Calculated properties

Within HISS, O interstitial near the amorphous HfO2/amorphous In3GaZn2O8 interface (at a depth of 5.1 Å in amorphous HfO2 from interface 1, bonded to 2 Hf + 1 O for q = 0 and to 3 Hf for q = -2) (remark: one site in one model; the same calculation in HSE06 missed its lab check) is found to have a (0/-2) charge transition level above the VBM of amorphous In3GaZn2O8 of 1.60 eV. Within DFT (r2SCAN), substitutional N on an O site near the amorphous Al2O3/amorphous In3GaZn2O8 interface (d = 0.2 Å from interface 1 into a-Al2O3, local coordination 3 × Al) (remark: one site in one model; not converged with the cell's size; the same calculation in HSE06 missed its lab check) is found to have a (+2/+1) charge transition level above the VBM of amorphous In3GaZn2O8 of 0.59 eV.